Simulation summary

SiO2 (Ia-3) by r2SCAN -> E_f -3.0 eV/atom; vs lab value: SiO2 (α quartz, P3121): formation enthalpy -911 kJ/mol (298.15 K)
ZnGaPS (R3m) by r2SCAN -> E_f -0.7 eV/atom
ScTa2N3 (scandium tantalum nitride) (P63/mmc) by r2SCAN -> E_f -1.7 eV/atom
NaRuO2 (C2/m) by SCAN -> E_f -1.4 eV/atom
ScRhAl2 intermetallic (Cmcm) by PBEsol -> E_f -0.8 eV/atom
GaGe2SbTe6 (P312) by r2SCAN+rVV10 -> E_f -0.1 eV/atom
Li3Pt4Ge (lithium platinum germanide) (R-3m) by r2SCAN -> E_f -0.6 eV/atom
CaZr4As5 (calcium zirconium arsenide) (R-3m) by r2SCAN -> E_f -1.3 eV/atom
Sn2GeTe3 (P3m1) by r2SCAN -> E_f -0.2 eV/atom
Pt2AlSi3 (P-4m2) by r2SCAN -> E_f -0.6 eV/atom
Li2Ni6IrH9 (lithium nickel iridium hydride) (P-31m) by r2SCAN -> E_f -0.1 eV/atom
Er15Ga2Si14 (erbium gallium silicide) (Immm) by r2SCAN+rVV10 -> E_f -0.9 eV/atom
Y2Si2O7 (P41212) by r2SCAN -> E_f -3.5 eV/atom
BeSeO4 (C2221) by r2SCAN+rVV10 -> E_f -1.5 eV/atom; vs lab value: BeSeO4 (phase not stated): formation enthalpy -890.36 kJ/mol (298.15 K)
NaLi2As (sodium lithium arsenide) (Pnma) by r2SCAN -> E_f -0.7 eV/atom
GeWO4 (C2/m) by r2SCAN -> E_f -1.9 eV/atom
InGa2AlSb4 (P-42m) by r2SCAN+rVV10 -> E_f -0.2 eV/atom
TbCu2Ge2 (terbium copper germanide) (I4/mmm) by r2SCAN -> E_f -0.6 eV/atom
AlGeO3 (P-3) by HSE06 -> E_f -2.3 eV/atom
ZnAuPS4 (I-4) by r2SCAN+rVV10 -> E_f -0.4 eV/atom
Sc6Ni7Ga16 intermetallic (Fm-3m) by r2SCAN -> E_f -0.5 eV/atom
Nb4C2NCl2 (P-3m1) by vdW-DF3-opt2 -> E_f -1.0 eV/atom
MgTi(BO3)2 (R-3) by r2SCAN+U -> E_f -3.0 eV/atom
Ca3Mg6Sn2Si3 (P63/m) by r2SCAN -> E_f -0.4 eV/atom